[a collision-limit estimate on r2SCAN-D4//PBE0-D3(BJ)] gas-phase reaction [ZnCl(OH)]2 → 2 ZnCl(OH) (remark: not checked against measurements): log10 of an upper bound on the high-pressure rate constant in s⁻¹ (200 °C) = -0.3, log10 of an upper bound on the high-pressure rate constant in s⁻¹ (300 °C) = 3.0, log10 of an upper bound on the high-pressure rate constant in s⁻¹ (400 °C) = 5.2
[r2SCAN+rVV10 on rescaled r2SCAN geometries] cubic TiN (space group Fm-3m), bound Cl–vacancy pair, with the vacancy on the N site,, Cl coordinated by 6 Ti and 12 N, vacancy formation energy included, Cl referenced to Cl2 gas and removed N to elemental N (remark: not checked against measurements): solution energy (without zero-point energy) = 4.49 eV, solution energy (with zero-point energy from r2SCAN) = 4.54 eV
[PBEsol on r2SCAN+rVV10 geometries] a free film of layered hexagonal (P63/mmc) AlN, bare, from bulk and surface energies alone (remark: the same calculation in r2SCAN+rVV10 missed its lab check): thickness below which it is more stable than the wurtzite (P63mc) phase (at that phase's density) = 2.0 nm
[rev-vdW-DF2//r2SCAN+rVV10] methylated amorphous SiO2 with 2.8 Si-CH3/nm² and 1.4 OH/nm² (model of SiOCH), (tert-butylimido)tris(dimethylamido)tantalum adsorbed, A = 1.45 nm² per cell (remark: not checked against measurements; one patch of a glass that a learned potential made; the slab may have a lower form): molecular adsorption energy (negative if bound) = -0.90 eV
[CCSD(T)//ωB97X-D3(BJ)] the gas-phase dissociative ionization e⁻ + PtCl(CO) → Pt(CO)⁺ + Cl + 2 e⁻ (remark: not checked against measurements): thermochemical threshold energy at 0 K = 12.27 eV
[B3LYP-D4/C-PCM with no outer waters] [Al(C2H3O3)(H2O)4]2+ in water, octahedral, singlet, ligand bound by 1 alcohol OH and 1 carboxyl O, protonated at coordinated alcohol O; ligand, in any protonation state: glycolate: O-H bond length of the most positive H = 0.973 Å, zero-point energy = 417.8 kJ/mol, coordination number of Al = 6
[r2SCAN] In-Ga-Zn oxide (amorphous, 2:1:1 metal atomic ratio), O atom (bonded to 2 In and 1 Ga; 2.14 Å from the defect) at interstitial H (charge -1; as a hydroxyl; nearest metals In at 2.4 Å, In at 2.6 Å, Zn at 2.6 Å, In at 2.6 Å and In at 3.3 Å) (remark: not checked against measurements; a learned potential made the glass; it may ionize in a larger cell; metals trap two of the electrons, and in HSE06 such forms are almost never as stable as charge +1; without the cell's charged background, about 0.2 eV higher per unit of positive charge; with the core hole its sign may differ): initial-state O 1s binding-energy shift (relative to its element's mean in the defect-free film) = -0.22 eV, initial-state O 1s binding-energy shift (relative to the same atom without the defect) = -0.03 eV
[transition-state theory with Eckart tunneling on ωB97M-V//ωB97X-D3(BJ)] the gas-phase reaction MoOF4 + SiH(NH2)3 → MoH(O)F3 + SiF(NH2)3, second reactant: a molecular model of a hydride on nitride; surface modeled: silicon nitride (remark: not checked against measurements; another of the model's groups binds in the highest saddle, which may lie too low): log10 of the rate constant in cm³ molecule⁻¹ s⁻¹ (100 °C, high-pressure limit) = -19.8, log10 of the rate constant in cm³ molecule⁻¹ s⁻¹ (200 °C, high-pressure limit) = -19.1, log10 of the rate constant in cm³ molecule⁻¹ s⁻¹ (300 °C, high-pressure limit) = -18.6, log10 of the rate constant in cm³ molecule⁻¹ s⁻¹ (400 °C, high-pressure limit) = -18.3
[r2SCAN+rVV10] 3-atom Pt nucleus on an Al(111) substrate, unreacted on the surface (remark: this method missed its lab check): energy of the heaped or upright form less the flat-lying form = 2.75 eV
[ωB97X-D3(BJ)] Ga(CH3)3···H pre-reaction complex for gas-phase abstraction leading to Ga(CH2)(CH3)2 + H2, spin doublet: entropy at 298 K and 1 bar relative to the separated reactants = -76.2 J/(mol K), Ga-H distance (additional bond between the two reactants) = 1.58 Å, Ga-H Mayer bond order (additional bond between the two reactants) = 0.94, total Hirshfeld charge on the first reactant's atoms = 0.16 e, net spin population on the first reactant's atoms = 0.98
[rev-vdW-DF2] adsorbed SiHCl3 on Co(0001) (remark: this method missed its lab check; some starts fell apart, so it may be short-lived): adsorption energy (negative if bound) = -0.41 eV, formation energy (against HCl(g), SiH4(g) and H2(g)) = -2.83 eV
[B3LYP-D4/C-PCM] Si(OH)3–OHf(OH)3 in an aqueous environment, starting structure, before any attack on the bond at the dash: Si-O distance (bond to the leaving group) = 1.604 Å
[r2SCAN] amorphous In-Ga-O with In:Ga = 1:2, Ga atom (bonded to 4 O; 3.20 Å from the defect) at an O vacancy (charge 0; the missing O was bonded to 4 Ga; nearest metals Ga at 1.8 Å, Ga at 2.1 Å, Ga at 2.3 Å, Ga at 2.3 Å and Ga at 3.2 Å) (remark: such values missed their lab check; a learned potential made the glass): quadrupole coupling C_Q of ⁷¹Ga = -23.9 MHz, field-gradient asymmetry η = 0.50
[r2SCAN+rVV10] monoclinic ZrO2(001) with a bridging hydroxyl coverage of 7.5 OH/nm², reaction O-H* + SiMe3(NMe2) → O-SiMe3* + HNMe2 (first ligand exchange), A = 1.07 nm² per surface cell: length of the new Si-O bond in the product = 1.66 Å
[r2SCAN] amorphous In-Zn oxide (In:Zn = 1:2), Zn atom (bonded to 4 O; 3.63 Å from the defect) at an O vacancy holding one H (charge -1; as H on metal; the missing O was bonded to 2 In and 2 Zn; nearest metals Zn at 1.9 Å, Zn at 2.0 Å, In at 2.2 Å, In at 2.4 Å and Zn at 3.3 Å) (remark: such values missed their lab check; a learned potential made the glass; it may ionize in a larger cell; metals trap two of the electrons, and in HSE06 such forms are almost never as stable as charge +1): quadrupole coupling C_Q of ⁶⁷Zn = 21.6 MHz, field-gradient asymmetry η = 0.32
[RPBE] individual W adatom on a one-atom-thick Pd overlayer lattice-matched to its W(110) substrate (remark: not checked against measurements; the added element's arrangement is assumed): hopping diffusion barrier in the easiest direction = 0.668 eV, barrier for exchange with a surface atom = 0.346 eV